Calculated properties

Within GGA-PBEsol, orthorhombic TlTaF8 (thallium tantalum fluoride) (space group Amm2) is found to have a calculated band gap of 1.59 eV.
tetragonal Ta6VRu intermetallic (space group I4/mmm) was studied in optB86b-vdW, where its density of states within about 0.2 eV of the Fermi level equals 0.963 states/eV per atom.
tetragonal MgAg2SnSe4 (magnesium silver tin selenide) (space group I-42m) was studied in AM05 (remark: doubtful: the gap is so narrow that the bands may be crossed or inverted), where its calculated smallest direct gap equals 0.126 eV.
tetragonal URh2Si2 (uranium rhodium silicide) (space group I4/mmm) (+3.6% biaxial strain in the (110) plane, other dimensions held) was studied in GGA-PBEsol, where its net moment equals 0.00 μB per atom.